Computed values

- 4H-carborundum in P63mc, N replacing C (N_C), 4H polytype, +1 charge state, C site with 4 Si neighbors at 1.88–1.90 Å: r2SCAN (remark: such values missed their lab check) initial-state EB(defective) − EB(pristine) for C 1s, averaged over 11 atoms 3.1 Å from the defect center 0.49 eV